Computed values

Compound; Space group; Case; Functional; Calculated electronic band gap [eV]
Ge3Se4 (110) surface; C2/m; d_slab = 10.7 Å; HSE06; 0.0
RhPd8; I4/mmm; (110) surface, 11.6 Å film; HSE06; 0.0
ZrNi2In5 (100) surface; I4/mmm; d_slab = 10.8 Å; HSE06; 0.0
GaAl4AsSb4 (100) surface; Imm2; d_slab = 8.6 Å; vdW-DF3-opt2; 0.9